crystal  space group  system  theory  result
Nb  -  (110)-oriented film, about 12 Å thick, with nickel in place of the outermost niobium  GGA-PBE  density of states within about 0.2 eV of the Fermi energy 1.269 states/eV per atom
PtTe  No. 166  point defect Pt$_\text{Te}$ (q = 0), 28-atom supercell  r2SCAN+rVV10  density of states within about 0.4 eV of the Fermi energy 0.477 states/eV per atom
MgZnO2  P-4m2  F substituting for O, 1 in 16  SevenNet-0 (machine-learned potential)  energy of substitution 0.1 eV
HfZrRu$_{2}$  No. 225  -  WC  density of states within about 0.4 eV of the Fermi energy 0.326 states/eV per atom